DFT results

Compound	Symmetry	Case	Theory	Remark	Result
Mo2TaSi2C5	No. 156	-	DFT (LDA)	-	DOS near EF (about ±0.2 eV) 0.551 states/eV per atom
AuInAs2	No. 12	-	vdW-DF2	-	DOS near EF (about ±0.2 eV) 0.245 states/eV per atom; average band velocity magnitude at EF 8.504 10⁵ m/s
Co5Mn4	No. 139	-	r2SCAN+rVV10	-	DOS near EF (about ±0.2 eV) 0.448 states/eV per atom; degree of spin polarisation around EF -18.66 %; largest local spin magnetic moment μ_spin 3.469 Bohr magnetons
La2GaAl4Si	Amm2	-	vdW-DF-C09	doubtful	DOS near EF (about ±0.2 eV) 0.303 states/eV per atom
Ir6CrHf	No. 123	on the lattice of HfCrPt6	r2SCAN-L	-	DOS near EF (about ±0.2 eV) 0.811 states/eV per atom; degree of spin polarisation around EF 29.50 %; largest local spin magnetic moment μ_spin 2.075 Bohr magnetons
MnNi3Y2Ge4	No. 115	-	DFT (LDA)	-	DOS near EF (about ±0.2 eV) 0.582 states/eV per atom; degree of spin polarisation around EF 2.55 %; largest local spin magnetic moment μ_spin 1.993 Bohr magnetons
TaMo2Se2Te4	No. 156	-	rev-vdW-DF2	-	DOS near EF (about ±0.2 eV) 0.483 states/eV per atom
MnAg3	I4/mmm	-	DFT-r2SCAN	not the ground state	DOS near EF (about ±0.2 eV) 0.367 states/eV per atom; degree of spin polarisation around EF -21.86 %; largest local spin magnetic moment μ_spin 4.486 Bohr magnetons
Al5NiWTi	No. 3	-	BEEF-vdW	-	DOS near EF (about ±0.2 eV) 0.616 states/eV per atom
ZrHf2Se5Te	No. 156	-	r2SCAN+rVV10	-	DOS near EF (about ±0.2 eV) 0.121 states/eV per atom
NiCoP	No. 129	-3% biaxial strain in the (100) plane	DFT-PBEsol	doubtful: the average over energy may be far from the value at the Fermi level itself, and can even change the other way	DOS near EF (about ±0.2 eV) 0.200 states/eV per atom
Sr3Zn4Si2	C2/m	-	SCAN+rVV10	-	DOS near EF (about ±0.2 eV) 0.450 states/eV per atom